We ran r2SCAN+rVV10 on the reaction O-Ti(NMe2)3* → O-TiH(NMe2)2* + MeN=CH2 (β-hydride elimination; following O-H* + Ti(NMe2)4 → O-Ti(NMe2)3* + HNMe2; the grafted Ti is bonded to one O of the surface) on hydroxylated (001) surface of anatase TiO2, bearing 4.7 terminal OH groups per square nanometre (surface supercell of 1.28 nm²) (remark: the saddle may be that of another motion; the starting surface has a lower form) and found that its Bader charge of reacting Ti (TS) is 2.04 e, its Bader charge of reacting C (TS) is 0.75 e, its Bader charge of reacting N (TS) is -1.29 e and its Bader charge of reacting H (TS) is -0.47 e.